First-principles data

Formula, Case, Functional, Remark, Result
elementary step RhCl(PF3)2* → Rh(PF3)2* + Cl* on CH3-covered Rh(111) with 6.4 preadsorbed CH3 per nm², slab cell with a surface area of 1.57 nm², harmonic transition-state theory on r2SCAN+rVV10//rev-vdW-DF2, "the same calculation in rev-vdW-DF2 missed its lab check on clean surfaces' barriers; the saddle has no imaginary mode on a rigid slab; any barrier to entering the layer is left out; the slab's lower magnetic state isn't used; may be too fast, as any rise to the separated fragments isn't counted", "log10 of the reactive sticking probability at 300 °C, assuming no blocking by the layer 0.0"
Mo((CH3)3CN)2Cl2* -> Mo((CH3)3CN)2Cl* + Cl* on Mo(110) with 11.4×10¹⁴ Si cm⁻² preadsorbed, slab cell with a surface area of 1.75 nm², harmonic transition-state theory on optB88-vdW//rev-vdW-DF2, "the same calculation in rev-vdW-DF2 missed its lab check on clean surfaces' barriers; the surface itself rearranges; may be too fast, as any rise to the separated fragments isn't counted", log₁₀ of the surface reaction probability per collision from the gas phase at 300 °C 0.0
the reaction Ru(PhEt)(chd)* → Ru(cyclo[CH2CHCHCHCHCH])(PhEt)* + H* on Ru(10-15) precovered with 5.9 CO per nm², "1.69 nm² cell, PhEt: ethylbenzene, chd: 1,3-cyclohexadiene", harmonic transition-state theory on r2SCAN+rVV10//rev-vdW-DF2, "the same calculation in rev-vdW-DF2 missed its lab check on clean surfaces' barriers; may be too fast, as any rise to the separated fragments isn't counted", "log10 of the reactive sticking probability at 300 °C, assuming no blocking by the layer 0.0"
reaction Zn(C2H5)2* → Zn(C2H5)* + C2H5* on Ir(111) precovered with 2.5 Me-amd per nm², "1.61 nm² cell, Me-amd: N,N'-dimethylacetamidinate", harmonic transition-state theory on r2SCAN+rVV10//rev-vdW-DF2, "the same calculation in rev-vdW-DF2 missed its lab check on clean surfaces' barriers; the saddle is mainly another motion than the bond's breaking; may be too fast, as any rise to the separated fragments isn't counted", "log10 of the reactive sticking probability at 300 °C, assuming no blocking by the layer 0.0"